DFT results

Q: What does r2SCAN on r2SCAN+rVV10 geometries give for an unsupported (001) nanosheet comprising 6 cationic layers of orthorhombic Pca21-HfO₂ (polar direction c, O exchanged for NH at a coverage of 2 per 26 Å² per face, face signs follow the as-cut polarization) (remark: not checked against measurements; the film left that phase as it relaxed, and what it became depends on the search; rough, as the bare film leaves this phase)?
A: The formation energy per NH replacing one O of the pristine slab, using NH₃ and producing H₂O (negative if favorable) is 1.093 eV.

Q: What does rev-vdW-DF2 give for the reaction Ru(CH2CHCHCH2)(PhEt)* → Ru(CH2CHCHCH2)* + PhEt* on Ru(0001) precovered with 10.1 H per nm² (1.59 nm² cell, PhEt: ethylbenzene) (remark: this method missed its lab check on clean surfaces' barriers; the barrier may be far too high, as the path may not begin at the reactant's lowest pose; the search may have missed a lower arrangement of the layer)?
A: The forward activation barrier from the adsorbed reactant is 0.46 eV and the ETS relative to the gas-phase reactant is -2.38 eV.

Task: estimate the r2SCAN meta-GGA result for sulfur trapped by the ruthenium vacancy in RuAl in Pm3̄m (7 Ru and 4 Al around S, one Al hop giving V_Al + Al_Ru, vacancy E_f included, relative to S in S₂(g) and removed Ru in its elemental phase) (remark: not checked against measurements).
Answer: heat of solution without zero-point correction 0.67 eV and E_sol (with ZPE) 0.70 eV

Task: estimate the r2SCAN+rVV10 with PBEsol's Born charges and ε∞ result for Be-alloyed rock-salt MgO containing 1 Be in place of Mg per 16 formula units ((001) film at +1% biaxial strain, space group Cm, pseudocubic axes a ≤ b, single domain at 0 K and fixed strain) (remark: this method missed its lab check; r2SCAN+rVV10 misses the rise in permittivity seen in real (Be,Mg)O films).
Answer: isotropic average of the static dielectric tensor 10.1, out-of-plane static dielectric constant 9.11, static dielectric constant ε0 in the a direction 10.6, zero-frequency dielectric constant for E ∥ b 10.6 and static dielectric constant along c 9.11

Task: estimate the HISS result for O_i defect in amorphous In-Ga-Zn oxide, cation ratio In:Ga:Zn = 4:1:1 (at a site where it rests at charge 0 as a peroxide ion, with O bonded to In at 2.12 Å, In at 2.29 Å, and O bonded to Ga at 2.07 Å, In at 2.17 Å, In at 2.49 Å, Fermi level at the conduction band minimum, against ½O2) (remark: a learned potential made the glass; not checked against measurements, and a related check on crystals missed; one site in one model).
Answer: defect formation energy, q = 0 0.64 eV

Task: estimate the r2SCAN meta-GGA result for a Zn atom (neighbours O at 2.00, 2.05, 2.12, 2.19 and 2.33 Å; H at 1.67 Å; nearest metal Ga at 2.82 Å; 1.67 Å from the defect) at interstitial H (charge -1; as H on metal; nearest metals Zn at 1.7 Å, Ga at 1.8 Å, Zn at 2.2 Å, Ga at 2.9 Å and Ga at 3.1 Å) in low-density non-crystalline InGaZnO₄ (mass density 5.53 g/cm³) (remark: such values missed their lab check; a learned potential made the glass; usually not the lowest form at this charge; the sign means little, as η is near 1).
Answer: ⁶⁷Zn NMR quadrupolar coupling parameter C_Q -14.1 MHz and EFG tensor asymmetry 1

Q: What does HSE06 on r2SCAN geometries give for an O atom (bonded to 3 In; to 4 In without the defect; 2.21 Å from the defect) at an O vacancy (charge +2; the missing O was bonded to 2 In and 1 Ga; nearest metals In at 2.3 Å, Ga at 2.4 Å, In at 2.4 Å, In at 2.7 Å and Ga at 3.5 Å) in amorphous In-Ga-Zn-O (In:Ga:Zn = 2:1:1) (remark: such values missed their lab check; a learned potential made the glass; includes a lasting rearrangement of the glass)?
A: The nuclear quadrupole coupling constant C_Q of ¹⁷O is 6.45 MHz.

Task: estimate the r2SCAN-D4//ωB97X-D3(BJ) result for gaseous SiFCl3 (name: trichlorofluorosilane) (remark: this method's mean absolute error is over its lab check's limit).
Answer: vertical IP 11.44 eV and adiabatic electron affinity Eea 0.76 eV

Q: What does transition-state theory on ωB97M-V//r2SCAN+rVV10 give for the reaction N-H* + AlMe2(OiPr) → N-AlMe(OiPr)* + CH4 (first ligand exchange) on β-Si₃N₄(0001) bearing 6.0 NH₂ groups and 6.0 NH groups per nm² (1.50 nm² supercell) (remark: r2SCAN+rVV10 missed its lab check on barriers)?
A: The log10 of the rate coefficient in s⁻¹ for crossing the barrier out of the adsorbed state at 100 °C is -6.8, the log10 of the rate coefficient in s⁻¹ for crossing the barrier out of the adsorbed state at 200 °C is -2.6, the log10 of the rate coefficient in s⁻¹ for crossing the barrier out of the adsorbed state at 300 °C is 0.1 and the log10 of the rate coefficient in s⁻¹ for crossing the barrier out of the adsorbed state at 400 °C is 2.0.

Task: estimate the rev-vdW-DF2 result for adsorbed cyclo-CH₂CH₂CH₂CH₂CH₂CH₂CH₂CH₂ on the (111) surface of iridium.
Answer: d_max(C-C) within the adsorbate 1.54 angstrom

Task: estimate the r2SCAN+rVV10 result for an M-phase (P21/c) ZrO₂ (110) film with 3 layers of metal ions and vacuum on both sides (pristine surface) (remark: not checked against measurements).
Answer: abs. IP polar displacement, cations vs. anions, film center 0.064 angstrom and out-of-plane polar displacement of cations relative to anions at the film centre (magnitude) 0.090 angstrom

Q: What does rev-vdW-DF2//r2SCAN+rVV10 give for the reaction Sn(hfac)4* → Sn vacancy + Sn(hfac)4(g) at a top Sn atom (originally bonded to 5 O and 1 F) on fluorinated rutile SnO₂(110) surface with F coverage of 9.3 nm⁻² (1.29 nm² supercell) (remark: not checked against measurements; a state may be metastable; crowded by its periodic images; sensitive to the slab's thickness; the last uptake includes an O atom's return to its site)?
A: The desorption energy of the volatile etch product is 1.06 eV.

Task: estimate the transition-state theory on rev-vdW-DF2//r2SCAN+rVV10 result for the etch step Cl2(g) → Cl (on a further Si) + Cl (on a further Si), with the surface's Si-Si parted (the first reaction of Cl2 near the C-Si back bond of (*Si)2CCl2; once the site has reacted with 1 Cl2; C in place of the reacting Si atom) on Si(100)(2×1) with two Cl atoms per dimer (one on each Si) (cell area 1.18 nm²) (remark: r2SCAN+rVV10 missed its lab check on barriers; another bond may react more easily; includes the strain of a crowded layer).
Answer: base-10 logarithm of the reaction rate in s⁻¹ per unoccupied site, starting from the gaseous reactant at 1 Torr and 25 °C -4.3, base-10 logarithm of the reaction rate in s⁻¹ per unoccupied site, starting from the gaseous reactant at 1 Torr and 250 °C -1.5, base-10 logarithm of the reaction rate in s⁻¹ per unoccupied site, starting from the gaseous reactant at 1 Torr and 600 °C 0.1, common logarithm of the rate coefficient in s⁻¹ for crossing the barrier from the adsorbed state at 25 °C 1.9 and common logarithm of the rate coefficient in s⁻¹ for crossing the barrier from the adsorbed state at 250 °C 6.0

Q: What does HISS give for an O vacancy near the interface of Al2O3 on cation-terminated In0.5Ga0.5As(001) (0.8 Å into the amorphous Al2O3 from interface 2, the lower cation-terminated (001) face of In0.5Ga0.5As against Al2O3, at a site bonded to 1 Al + 1 Ga + 1 In) (remark: one site in one model; includes a wider rearrangement of the stack; a lower structure may be missing; the same calculation in HSE06 missed its lab check)?
A: The effective correlation energy U (negative for negative-U behavior), charge state +1 is -0.59 eV.

Task: estimate the PBEsol on HSE06 geometries result for a B vacancy defect in h-BN in P6₃/mmc (S = 1/2 center of roughly Cs symmetry in charge state -2, lattice constants from experiment).
Answer: combined contribution of all boron atoms to the net spin magnetisation 0.04 electrons and combined contribution of all nitrogen atoms to the net spin magnetisation 0.96 electrons

Q: What does ωB97M-V//r2SCAN+rVV10 give for NH2 adsorbed on fluorinated bixbyite Y2O3(111), with 3.1 bridging F per nm² (coverage 0.52 per nm², intact) (remark: not checked against measurements)?
A: The binding energy to the surface (negative if bound) is -0.75 eV.

Task: estimate the PBE0-D3(BJ)//ωB97X-D3(BJ) result for the gas-phase electron-impact dissociative ionization InCl₂(NC₄H₈) + e⁻ → InCl(NC₄H₈)⁺ (weakly bound complex) + Cl + 2e⁻ (ligand: pyrrolidino) (remark: not checked against measurements).
Answer: Eth (thermochemical, 0 K) 8.52 eV

Task: estimate the r2SCAN meta-GGA result for S substituting for Cu at the metastable Σ5 (310)[001] symmetric tilt grain boundary in θ-CuAl₂ (substitutional at the most compressed Cu site, one solute per 0.91 nm²) (remark: not checked against measurements; the solute relaxes over 1 Å off that site).
Answer: ΔE_seg from a substitutional site in bulk CuAl₂ (negative = attractive) -0.39 eV

Task: estimate the r2SCAN with spin–orbit coupling + Boltzmann transport with a constant mean free path result for Li₂AgSn in F4̄3m (r2SCAN-optimized geometry) (remark: not checked against measurements).
Answer: orbital MR (B ⊥ I, Bλ = 100 T nm, three-axis average) 0.49 %, orbital MR (B ⊥ I, Bλ = 1000 T nm, three-axis average) 21 %, orbital Δρ/ρ (B ∥ I, three-axis average, Bℓ = 100 T nm) 0.44 % and orbital Δρ/ρ (B ∥ I, three-axis average, Bℓ = 1000 T nm) 17 %

Q: What does ωB97M-V/SMD//B3LYP-D4 give for the aqueous-phase reaction Si(GeH₃)₂(OH)-SiH₃ + OH⁻ (Si–Si cleavage, SiGe cluster model) (1 M etchant, 3 more waters treated explicitly, associative channel) (remark: this method missed its lab check)?
A: The ΔG of the product complex vs. separated reactants (25 °C) is -100.5 kJ/mol.

Q: What does r2SCAN + Landauer transport give for Ru-for-Si substitution at the (110) twin boundary of MnP-structure NiSi (with 2.94 solute atoms per square nanometre) (remark: this method missed its lab check on pure metals' clean boundaries; may not be converged)?
A: The ΔγGB (specific resistance change from the clean GB) is 0.62 fΩ m², the area-normalized resistance is 1.79 fΩ m², the mean probability of electron backscattering at the interface is 52.0 % and the area-normalised Landauer conductance, G/A is 0.2905 ×10¹⁵ S/m².

Task: estimate the RPBE//r2SCAN+rVV10 result for the removal of one surface atom as InCl(g) on initially bare InP(110), after adsorbing 4.1 HCl per nm² (1.47 nm² cell) (remark: not checked against measurements; an upper bound).
Answer: energy of removal at the most favourable site found, using surface ligands where any are needed 1.90 eV

Q: What does harmonic transition-state theory on r2SCAN+rVV10//rev-vdW-DF2 give for *CCCH₂CH(O)O → *CCCH₂CHO + *O over W(110) (remark: the same calculation in rev-vdW-DF2 missed its lab check on barriers)?
A: The 200 °C forward rate constant, log10(k/s⁻¹) is 7.7, the 300 °C forward rate constant, log10(k/s⁻¹) is 8.8, the 400 °C forward rate constant, log10(k/s⁻¹) is 9.5 and the log10 of the reverse reaction rate per site in s⁻¹ at unit coverages and 300 °C is -0.5.

Task: estimate the HSE06 ΔSCF on r2SCAN geometries result for F on O's site next to interstitial H in wurtzite BeO in P63mc (charge 0, atom: F with 2 Be at 1.55 to 1.56 Å, part of the defect) (remark: such values missed their lab check, which had only other elements).
Answer: ΔEB(F 1s) relative to F_O (q = +1) -2.13 eV

Q: What does harmonic transition-state theory on r2SCAN+rVV10//rev-vdW-DF2 give for the decomposition of MoO₂Cl₂* to MoO₂Cl* + Cl* over silicon-terminated tetragonal MoSi₂(112) with preadsorbed oxygen (7.3 atoms/nm²) (supercell area of 1.24 nm²) (remark: the same calculation in rev-vdW-DF2 missed its lab check on clean surfaces' barriers; the layer has a lower arrangement that the search missed; the surface itself rearranges; may include a further rebuilding of the surface; may be too fast, as any rise to the separated fragments isn't counted)?
A: The log10 of the probability of reaction per impinging gas molecule at 300 °C, provided the layer does not block it is 0.0.

Q: What does DFT (PBEsol) give for the band of the antisymmetric C-H stretch of CH2 bonded to C and N (mixed with the symmetric C-H stretch of CH3 bonded to C; 2 modes per cell) at the reacting site after the step O-H* + O-Hf(NEtMe)3* → (O)2Hf(NEtMe)2* + HNEtMe (earlier: Hf(NEtMe)4 binds at O-H and loses NEtMe as HNEtMe) on amorphous SiO2 with 4.1 OH per nm² (1.5 nm² cell) (remark: not checked against measurements; one small patch, and a learned potential made the glass; the product may have lower forms)?
A: The infrared intensity I⊥ (per cell, field perpendicular to the surface plane) is 5.8 km/mol.

Q: What does harmonic transition-state theory on r2SCAN+rVV10//rev-vdW-DF2 give for CH₃CH₂CH₂(ads) → CH₃CHCH₂(ads) + H(ads) on NiAl(110) with mixed Al/Ni termination (remark: the same calculation in rev-vdW-DF2 missed its lab check on barriers)?
A: The 200 °C forward rate constant, log10(k/s⁻¹) is 6.7, the 300 °C forward rate constant, log10(k/s⁻¹) is 7.8, the 400 °C forward rate constant, log10(k/s⁻¹) is 8.5 and the log10 of the reverse reaction rate per site in s⁻¹ at unit coverages and 300 °C is 6.7.

Task: estimate the r2SCAN+rVV10 result for (Gd_Hf, V_O) defect pair at the 180° domain wall parallel to (010) in the polar orthorhombic Pca2₁ phase of HfO₂ (wall: locally Pbca with tetragonal pattern reversed and polar layers in register, charge: +1, defect positions: (0, 0, 0) and (0.25, -0.25, -0.25) in nonpolar parent cell, site: O (CN 3), wall area per complex: 53 Å²) (remark: the defect changes its form as the wall passes).
Answer: shortest bond length of Gd at its most favorable position at the domain wall 2.26 angstrom, AIM charge of Gd (Bader partitioning) at its optimal site at the domain wall 2.23 e, shortest bond length of Gd in the energetically favoured domain 2.27 angstrom and net atomic charge of Gd from Bader analysis, preferred domain 2.23 e

Q: What does HSE06 ΔSCF on r2SCAN geometries give for an O atom (of a hydroxyl; neighbours Zn at 2.03 Å (which has 5 O), In at 2.10 Å (5 O), Zn at 2.32 Å (6 O); H at 0.990 Å; 0.99 Å from the defect) at an O vacancy holding two H (charge +2; as one H on metal and a hydroxyl; the missing O was bonded to 3 In and 1 Ga; nearest metals Ga at 1.8 Å, In at 2.3 Å, In at 2.5 Å, In at 2.5 Å and Ga at 3.6 Å) in amorphous In-Ga-Zn-O (In:Ga:Zn = 2:1:2) (remark: a learned potential made the glass; without the cell's charged background, about 0.2 eV higher per unit of positive charge)?
A: The ΔEB(O 1s) with respect to the pristine-film O average is 1.46 eV.

Task: estimate the r2SCAN meta-GGA result for ZrO₂:Si (Pca2₁, Si on 6.25% of cation sites) ((001) film with εxx = εyy = -2% in the film plane, one quasirandom Zr₃₀Si₂O₆₄ supercell, monodomain, index 1 for the long axis, index 3 for the polarization direction relative to fluorite) (remark: not checked against measurements).
Answer: piezoelectric stress constant e31 -1.15 C/m2, piezoelectric stress constant e32 -1.75 C/m2, piezoelectric stress constant e15 -0.19 C/m2 and piezoelectric stress constant e24 1.01 C/m2

Task: estimate the r2SCAN meta-GGA result for an O atom (bonded to 2 In, 1 Ga and 1 Zn; 2.70 Å from the defect) at interstitial H (charge -1; as H on metal; nearest metals Zn at 1.7 Å, In at 2.0 Å, Ga at 2.5 Å, Zn at 3.0 Å and In at 3.1 Å) in amorphous In-Ga-Zn-O (In:Ga:Zn = 4:2:3) (remark: not checked against measurements; a learned potential made the glass; usually not the lowest form at this charge; includes a lasting rearrangement of the glass; without the cell's charged background, about 0.2 eV higher per unit of positive charge; with the core hole its sign may differ).
Answer: O 1s binding energy shift in the initial-state approximation, relative to the O mean in the pristine film 0.30 eV and change in the atom's initial-state O 1s binding energy on introducing the defect -0.35 eV

Task: estimate the detailed balance with unit sticking on optB88-vdW//rev-vdW-DF2 result for CH₃NCCH₂/ScSi(010) (Sc/Si-terminated, axis convention c < a < b) (remark: the same calculation in rev-vdW-DF2 missed its lab check on binding energies).
Answer: log₁₀ of the desorption rate coefficient in s⁻¹ at 200 °C -11.0, log₁₀ of the desorption rate coefficient in s⁻¹ at 300 °C -5.9 and log₁₀ of the desorption rate coefficient in s⁻¹ at 400 °C -2.4